C-B-H glass (35 at.% B and 9 at.% H, balance C, ρ = 2.450 g/cm³) was studied in r2SCAN+rVV10 (remark: a learned potential made the glass), where its electronic dielectric constant equals 13.3 and its static dielectric constant equals 18.3.
amorphous La45Al39Hf16 oxide was studied in r2SCAN+rVV10 (remark: a learned potential made the glass), where its harmonic heat capacity (500 K) equals 0.452 J/(g K) and its harmonic heat capacity (600 K) equals 0.467 J/(g K).
Sulfur replacing nitrogen in Si–N–O glass (40 at.% Si, 40 at.% N and 20 at.% O) (mean over sites, Fermi level at the valence band's top, against orthorhombic S8 and N2 molecules) was studied in DFT (r2SCAN) (remark: the same calculation in HSE06 failed its lab check in oxides; a learned potential made the glass; a lower structure may be missing), where its formation energy (charge +2) equals 1.99 eV, its formation energy (charge +1) equals 1.41 eV, its formation energy (charge 0) equals 3.74 eV and its formation energy (charge -1) equals 5.52 eV.
amorphous Si40La37Al23 oxide was studied in r2SCAN+rVV10 (remark: a learned potential made the glass; this method failed its lab check; its conductivities tend to be low), where its Allen-Feldman thermal conductivity (100 K) equals 0.361 W/(m K), its Allen-Feldman thermal conductivity (150 K) equals 0.484 W/(m K), its Allen-Feldman thermal conductivity (200 K) equals 0.570 W/(m K), its Allen-Feldman thermal conductivity (250 K) equals 0.631 W/(m K), its Allen-Feldman thermal conductivity (400 K) equals 0.735 W/(m K) and its Allen-Feldman thermal conductivity (500 K) equals 0.771 W/(m K).